Computed values

Pt4VMnHf2 (space group Cmmm) was studied in DFT (PBEsol) (remark: doubtful), where its D(E) averaged from about 0.2 eV below to about 0.2 eV above E_F equals 0.871 states/eV per atom, its spin polarization near E_F equals -20.53 % and its highest spin moment of any atom equals 3.316 Bohr magnetons.

AlIn4AsSb4 (space group R3m) was studied in DFT (r2SCAN), where its D(E) averaged from about 0.2 eV below to about 0.2 eV above E_F equals 0.034 states/eV per atom.